First-principles data

Crystal  Space group  Theory  Result  measured
orthorhombic PbCd2S3  Imm2, orthorhombic  DFT-r2SCAN  a-axis length 4.223 Å; b 13.29 Å; c-axis length 6.070 Å; theoretical density 5.148 g/cm3; average distance from each atom to its closest neighbor 2.587 Å  -
cubic MnS2  Pa-3, cubic  DFT-r2SCAN  a-axis length 5.526 Å; theoretical density 4.686 g/cm3; average distance from each atom to its closest neighbor 2.248 Å  MnS2 (hauerite, Pa-3): density 3.46 g/cm³ (from specific gravity)